[r2SCAN shifted to the HSE06 gap] K3Na(SO4)2 [P-3m1]: ordinary refractive index at 589 nm = 1.55, n (E ∥ c, λ = 589 nm) = 1.56 [expt.: refractive index 1.491 (glaserite, at 589 nm, in the basal plane, 298 K), refractive index 1.4996 (glaserite, single crystal, at 589 nm, along c)]